Mg2Hg2S3Te in Pmmm / r²SCAN / density 6.408 g/cm3 / mean nearest-neighbour distance 2.711 Å / lattice constant a 3.876 Å / lattice parameter b 5.780 Å / length of lattice vector c 7.791 Å / average of the 6 shortest interatomic distances from the Mg site 2.795 Å
trigonal sulphur in P3221 / PBEsol / density 2.144 g/cm3 / mean nearest-neighbour distance 2.074 Å / lattice constant a 4.422 Å / length of lattice vector c 4.398 Å / average of the 6 shortest interatomic distances from the S site 2.968 Å [experiment: S (octahedral (orthorhombic), Fddd): density = 2.07 g/cm³ (273 K)]
bcc tantalum metal / PBEsol / density 17.02 g/cm3 / mean nearest-neighbour distance 2.841 Å / lattice constant a 3.281 Å / average of the 8 shortest interatomic distances from the Ta site 2.841 Å [experiment: density = 16.67 g/cm³ (bcc, 298 K), a = 3.296 Å (polycrystal, 298 K)]
orthorhombic Ge2O3 in Pnma / r²SCAN+rVV10 / density 5.221 g/cm3 / mean nearest-neighbour distance 1.905 Å / lattice constant a 7.242 Å / lattice parameter b 2.921 Å / length of lattice vector c 11.62 Å / average of the 3 shortest interatomic distances from the O site 1.950 Å
NpAlGa in P63/mmc / PBEsol / density 10.34 g/cm3 / mean nearest-neighbour distance 2.742 Å
orthorhombic titanium orthosilicate in Pmmm / PBEsol / density 4.220 g/cm3 / mean nearest-neighbour distance 1.836 Å / lattice constant a 2.797 Å / lattice parameter b 6.261 Å / length of lattice vector c 6.289 Å / average of the 6 shortest interatomic distances from the Ti site 1.915 Å
C2H3As in Cmc21 / HSE06+D3 / density 1.857 g/cm3 / mean nearest-neighbour distance 1.247 Å / lattice constant a 6.626 Å / lattice parameter b 5.858 Å / length of lattice vector c 9.398 Å / d_avg (As site to first-shell neighbours) 1.654 Å
rhombohedral La3TeO3 in R-3 / r²SCAN / density 5.950 g/cm3 / mean nearest-neighbour distance 2.521 Å / lattice constant a 7.112 Å / length of lattice vector c 22.64 Å / average of the 6 shortest interatomic distances from the Te site 3.298 Å
monoclinic In4PAsBiSb in Pm / r²SCAN / density 5.851 g/cm3 / mean nearest-neighbour distance 2.675 Å / lattice constant a 7.741 Å / lattice parameter b 4.473 Å / length of lattice vector c 14.91 Å / conventional unit-cell parameter β 100.0 degrees
cubic perovskite BaNbO3 in Pm-3m, (110) in-plane biaxial strain of +2% / r²SCAN / density 6.548 g/cm3 / mean nearest-neighbour distance 2.221 Å / minimum distance from Nb to its nearest neighbors 2.054 Å / d_max from Nb to its first coordination shell 2.091 Å / out-of-plane strain ε⊥ for the (110) orientation -1.578 %
tetragonal YTaPb in P4/nmm / r²SCAN / density 10.83 g/cm3 / mean nearest-neighbour distance 3.020 Å / lattice constant a 4.238 Å / length of lattice vector c 8.140 Å / average of the 9 shortest interatomic distances from the Pb site 3.056 Å
tetragonal PdNi2In in I-4m2 / r²SCAN / density 10.14 g/cm3 / mean nearest-neighbour distance 2.676 Å / lattice constant a 3.879 Å / length of lattice vector c 7.373 Å / average of the 12 shortest interatomic distances from the Pd site 2.698 Å
monoclinic AuZnInSe3 in Cm / PBEsol / density 6.672 g/cm3 / mean nearest-neighbour distance 2.486 Å / lattice constant a 13.74 Å / lattice parameter b 4.173 Å / length of lattice vector c 5.902 Å / conventional unit-cell parameter β 115.4 degrees
Cd4Ag5 in I4/mmm / r²SCAN / density 9.739 g/cm3 / mean nearest-neighbour distance 2.913 Å / lattice constant a 8.926 Å / length of lattice vector c 4.234 Å / average of the 12 shortest interatomic distances from the Cd site 3.006 Å
CoMoAs2 in P63/mmc / r²SCAN / density 8.538 g/cm3 / mean nearest-neighbour distance 2.408 Å / lattice constant a 3.443 Å / length of lattice vector c 11.55 Å / average of the 8 shortest interatomic distances from the Mo site 2.646 Å
Mg5S4Te in I-4 / HSE06 / density 2.561 g/cm3 / mean nearest-neighbour distance 2.484 Å / lattice constant a 9.169 Å / length of lattice vector c 5.821 Å / average of the 4 shortest interatomic distances from the Mg site 2.520 Å
tetragonal Co8Ag in I4/mmm / PBEsol / density 9.645 g/cm3 / mean nearest-neighbour distance 2.376 Å / lattice constant a 7.515 Å / length of lattice vector c 3.532 Å / average of the 12 shortest interatomic distances from the Co site 2.495 Å
orthorhombic W2VTaS8 in Imm2 / rev-vdW-DF2 / density 6.534 g/cm3 / mean nearest-neighbour distance 2.404 Å / lattice constant a 3.209 Å / lattice parameter b 24.43 Å / length of lattice vector c 5.551 Å / average of the 6 shortest interatomic distances from the Ta site 2.441 Å
orthorhombic ZrAgSn in Pnma / PBEsol / density 8.730 g/cm3 / mean nearest-neighbour distance 2.796 Å / lattice constant a 6.543 Å / lattice parameter b 4.575 Å / length of lattice vector c 8.078 Å / average of the 10 shortest interatomic distances from the Ag site 2.987 Å
tetragonal K2CdH4 in I4/mmm / PBEsol / density 2.891 g/cm3 / mean nearest-neighbour distance 2.243 Å / lattice constant a 4.074 Å / length of lattice vector c 13.47 Å / average of the 6 shortest interatomic distances from the Cd site 2.030 Å
monoclinic ordered In0.75Ga0.25Te0.25Se0.75 in Pm, ordering with Pm symmetry, 28% of pairs unlike / rev-vdW-DF2 / density 5.349 g/cm3 / mean nearest-neighbour distance 2.659 Å / lattice constant a 7.038 Å / lattice parameter b 4.073 Å / length of lattice vector c 17.05 Å / conventional unit-cell parameter β 98.55 degrees
tetragonal Ta6TiRu in I4/mmm / r²SCAN / density 14.90 g/cm3 / mean nearest-neighbour distance 2.793 Å / lattice constant a 4.620 Å / length of lattice vector c 12.89 Å / average of the 8 shortest interatomic distances from the Ti site 2.787 Å
tetragonal HfTi4C4P in I4/mmm / r²SCAN / density 6.226 g/cm3 / mean nearest-neighbour distance 2.121 Å / lattice constant a 3.279 Å / length of lattice vector c 22.27 Å / average of the 6 shortest interatomic distances from the Ti site 2.277 Å
D022 Mn3Ga in I4/mmm, at 4 GPa / r²SCAN / density 7.816 g/cm3 / mean nearest-neighbour distance 2.564 Å / min. NN distance for Ga 2.564 Å [experiment: Mn3Ga (tetragonal, I4/mmm) at ambient pressure: density = 7184 kg/m³ (300 K, from X-ray cell)]
rhombohedral ordered In0.2Al0.8P0.2Sb0.8 in R3m / r²SCAN / density 4.291 g/cm3 / mean nearest-neighbour distance 2.601 Å / lattice constant a 4.322 Å / length of lattice vector c 53.15 Å / average of the 4 shortest interatomic distances from the In site 2.762 Å
hexagonal titanium(IV) selenide in P63mc, under 4 GPa pressure / r²SCAN+D3(BJ) / density 5.600 g/cm3 / mean nearest-neighbour distance 2.520 Å / min. NN distance for Ti 2.517 Å [experiment: TiSe2 (hexagonal, P-3m1) at ambient pressure: density = 5.26 g/cm³]
monoclinic ordered InI0.5Br0.5 in C2/m / rev-vdW-DF2 / density 4.566 g/cm3 / mean nearest-neighbour distance 2.861 Å / lattice constant a 10.85 Å / lattice parameter b 5.508 Å / length of lattice vector c 11.47 Å / conventional unit-cell parameter β 112.2 degrees
tetragonal PtAl4Sn in P4/mmm / r²SCAN / density 5.916 g/cm3 / mean nearest-neighbour distance 2.590 Å / lattice constant a 4.254 Å / length of lattice vector c 6.542 Å / average of the 8 shortest interatomic distances from the Sn site 2.840 Å
Hf11Ru in Immm / r²SCAN / density 13.42 g/cm3 / mean nearest-neighbour distance 2.854 Å / lattice constant a 4.776 Å / lattice parameter b 7.398 Å / length of lattice vector c 14.46 Å / d_avg (Hf site to first-shell neighbours) 3.199 Å
tetragonal HfTiSi in P4/nmm / r²SCAN / density 7.953 g/cm3 / mean nearest-neighbour distance 2.628 Å / lattice constant a 3.843 Å / length of lattice vector c 7.193 Å / average of the 8 shortest interatomic distances from the Hf site 2.762 Å
tetragonal NpNi2Si2 in I4/mmm / PBEsol (remark: not the ground state) / density 9.460 g/cm3 / mean nearest-neighbour distance 2.426 Å / lattice constant a 3.877 Å / length of lattice vector c 9.590 Å / average of the 4 shortest interatomic distances from the Ni site 2.286 Å [experiment: a = 3.935, c = 9.466 Å (ThCr2Si2 type)]
La5As3 in P63/mcm / PBEsol / density 6.917 g/cm3 / mean nearest-neighbour distance 3.055 Å / lattice constant a 8.969 Å / length of lattice vector c 6.335 Å / average of the 9 shortest interatomic distances from the As site 3.203 Å